First-principles data

When self-trapped holes (a peroxide at charge +2) in amorphous In-Ga-Zn oxide (In:Ga:Zn = 2:1:3) is calculated with HSE06 (relaxed in HSE06) (remark: a learned potential made the glass; not checked against measurements, and a related check on crystals missed), the standard deviation over sites at the top of the valence band of the effective correlation energy U is 0.27 eV.